First-principles data

* SiH3(NMe2) adsorbed on AlN(10-10), with one OH on each top Al and one H on each top N, coverage 1.08 per nm², intact: r²SCAN+rVV10 (remark: the surface is metastable, as it has a lower form) distortion energy of the surface on adsorption 0.11 eV, adsorbate contribution to the deformation energy 0.01 eV, interaction energy of adsorbate and substrate frozen in their adsorbed geometries -0.68 eV, nonlocal vdW term of the adsorption energy -0.29 eV